First-principles data

alpha-Al2O3 [R-3c], molybdenum substituting for aluminum, global-minimum configuration found for each charge state
functional: HSE06
remark: the supercell may bias an open shell's anisotropy; not checked against measurements
lowest principal elastic dipole moment at charge +1 and EF = Ev (positive sign: defect expands the lattice): 10.1 eV
intermediate principal value of the force dipole tensor (elastic dipole, positive for dilation of the crystal) in the +1 charge state, EF at the valence band top: 10.1 eV
largest elastic dipole eigenvalue at charge +1, Fermi energy at the valence-band maximum (positive if the lattice expands): 17.7 eV

4H-SiC, interstitial manganese, in the lowest-energy configuration along its migration path
functional: PBEsol
remark: the supercell may bias an open shell's anisotropy; not checked against measurements
lowest principal elastic dipole moment at charge +2 and EF = Ev (positive sign: defect expands the lattice): 9.8 eV
intermediate principal value of the force dipole tensor (elastic dipole, positive for dilation of the crystal) in the +2 charge state, EF at the valence band top: 18.9 eV
largest elastic dipole eigenvalue at charge +2, Fermi energy at the valence-band maximum (positive if the lattice expands): 18.9 eV

InGaZnO4 [P2/m], W on In's site next to a vacancy of Ga, with its cations ordered, in its lowest form at each charge
functional: r²SCAN
remark: the supercell may bias an open shell's anisotropy; not checked against measurements
lowest principal elastic dipole moment at charge +2 and EF = Ev (positive sign: defect expands the lattice): -2.4 eV
intermediate principal value of the force dipole tensor (elastic dipole, positive for dilation of the crystal) in the +2 charge state, EF at the valence band top: 1.7 eV
largest elastic dipole eigenvalue at charge +2, Fermi energy at the valence-band maximum (positive if the lattice expands): 4.9 eV

HfO2 [Pca2_1], complex formed by the oxygen vacancy and nitrogen substituting for oxygen, in the lowest-energy configuration along its migration path
functional: r²SCAN
remark: a rival form or path lies close; not checked against measurements
lowest principal elastic dipole moment at charge +1 and EF = Ev (positive sign: defect expands the lattice): -4.9 eV
intermediate principal value of the force dipole tensor (elastic dipole, positive for dilation of the crystal) in the +1 charge state, EF at the valence band top: 3.2 eV
largest elastic dipole eigenvalue at charge +1, Fermi energy at the valence-band maximum (positive if the lattice expands): 7.3 eV

alpha-GaN, interstitial oxygen, global-minimum configuration found for each charge state
functional: DD-r2SCAN
remark: not checked against measurements
lowest principal elastic dipole moment at charge -2 and EF = Ev (positive sign: defect expands the lattice): 11.3 eV
intermediate principal value of the force dipole tensor (elastic dipole, positive for dilation of the crystal) in the -2 charge state, EF at the valence band top: 11.3 eV
largest elastic dipole eigenvalue at charge -2, Fermi energy at the valence-band maximum (positive if the lattice expands): 18.6 eV

β-Ga2O3 [C2/m], mercury substituting for gallium, global-minimum configuration found for each charge state
functional: DD-r2SCAN
remark: the supercell may bias an open shell's anisotropy; not checked against measurements
lowest principal elastic dipole moment at charge +1 and EF = Ev (positive sign: defect expands the lattice): 9.1 eV
intermediate principal value of the force dipole tensor (elastic dipole, positive for dilation of the crystal) in the +1 charge state, EF at the valence band top: 12.5 eV
largest elastic dipole eigenvalue at charge +1, Fermi energy at the valence-band maximum (positive if the lattice expands): 13.3 eV